{"compound": "dimer-reconstructed Ge(100)-(2×1) surface with each dimer atom capped by one F", "system": "etch step (*Ge)GeF3 + Br(g) → *Ge• + GeBrF3(g) (Br• breaking the last Ge-Ge back bond; once the site has reacted with 2 F2), 1.28 nm² supercell", "method": "HSE06-D3(BJ)//r²SCAN+rVV10", "remark": "this method missed its lab check on barriers; a barrierless path may exist; any barrier to the etchant's arrival is left out; other bonds change too; semilocal DFT tends to lower or remove radicals' barriers; the saddle covers only a later part of the step", "maximum energy climb along the path through desorption, from any state to a later one [eV]": 0.65}
{"compound": "H-covered Ge(001)-2×1", "system": "reaction SiH3(g) + H* → SiH4(g) (abstraction by a radical) at a surface Sn atom next to Ge, 2.56 nm² cell", "method": "RPBE//r²SCAN+rVV10", "remark": "r2SCAN+rVV10 missed its lab check on barriers; no saddle was found", "overall barrier height, largest energy difference between any state and a later, higher one, counting desorption [eV]": 0.00}
{"compound": "H out-diffusion at the Si/Ti-terminated Ti₅Si₃(0001) surface", "system": "initial state: most stable site 2.15–4.3 Å deep, final state: most stable subsurface site down to 2.15 Å, moving atom: the most weakly adsorbed of 5 H per cell (10.4 nm⁻²), others remain adsorbed", "method": "rev-vdW-DF2", "remark": "not checked against measurements", "overall ΔE‡ (no ZPE correction) [eV]": 0.34, "ΔZPE‡ [eV]": 0.05, "attempt frequency at 300 °C [s⁻¹]": 7e+12}
{"compound": "inward diffusion of O at the Si-terminated MnP-type RhSi(011) surface", "system": "axes b < a < c, the most weakly bound atom of an adsorbed layer of 5.1 O atoms/nm² (4 per cell), with the others left on the surface, from its most stable site on the surface to that up to 2.15 Å deep", "method": "BEEF-vdW on rescaled rev-vdW-DF2 geometries", "remark": "not checked against measurements; metastable, as a structure with a displaced host atom lies lower; the saddle leads to a state with a displaced host atom", "overall ΔE‡ (no ZPE correction) [eV]": 1.78}
{"compound": "(100) HfF₄", "system": "ligand transfer F* + BCl3 → Cl* + BFCl2, which hands Cl to a top Hf atom (originally bonded to 6 F; already with 1 Cl in place of as many F), 1.52 nm² supercell", "method": "rev-vdW-DF2//r²SCAN+rVV10", "remark": "r2SCAN+rVV10 missed its lab check on barriers; a more strongly bound state lies off this path; no saddle was found", "maximum energy climb along the path through desorption, from any state to a later one [eV]": 0.37}
{"compound": "hydroxylated α-Al2O3(0001), with 15.3 bridging OH per nm²", "system": "reaction O-H* + (O)2MoF4* → (O)3MoF3* + HF (later ligand exchange; following O-H* + MoF6 → O-MoF5* + HF and then O-H* + O-MoF5* → (O)2MoF4* + HF; the grafted Mo is bonded to two O and one OH of the surface), 1.37 nm² cell", "method": "HSE06-D3(BJ)//r²SCAN+rVV10", "remark": "r2SCAN+rVV10 missed its lab check on barriers; the path ends above the lowest product, and the step's own rise may be far lower", "overall barrier height, largest energy difference between any state and a later, higher one, counting desorption [eV]": 0.82}
{"compound": "(10-14) NiCl₂", "system": "ligand transfer Cl* + HBr → Br* + HCl, which hands Br to a top Ni atom (originally bonded to 5 Cl), 1.44 nm² supercell", "method": "r²SCAN+rVV10", "remark": "this method missed its lab check on barriers; includes a rearrangement after desorption; the saddle may be that of another motion", "maximum energy climb along the path through desorption, from any state to a later one [eV]": 1.40}
{"compound": "outward diffusion of N at the Al-terminated NiAl(100) surface", "system": "1.5 N atoms/nm², from its most stable site 2.15 to 4.3 Å deep to that up to 2.15 Å deep", "method": "r²SCAN+rVV10 on rescaled rev-vdW-DF2 geometries", "remark": "not checked against measurements; run without spin, though it may be magnetic", "overall ΔE‡ (no ZPE correction) [eV]": 0.45}